First-principles data

wurtzite aluminium nitride [P6_3mc, no. 186], (C_N–Ge_Al) defect complex, Q = +1, S = 1/2, point group ~Cs; DD-PBE0 on HSE06 geometries; spin population summed over all Al atoms 0.11 electrons; spin population summed over all C atoms 0.61 electrons; spin population summed over all Ge atoms 0.00 electrons; spin population summed over all N atoms 0.28 electrons
α-aluminum(III) oxide, (N_O–Zr_Al) defect complex, q = -1, S = 1/2, approximately C1 symmetry; r2SCAN on HSE06 geometries; spin population summed over all Al atoms 0.04 electrons; spin population summed over all N atoms -0.01 electrons; spin population summed over all O atoms 0.28 electrons; spin population summed over all Zr atoms 0.69 electrons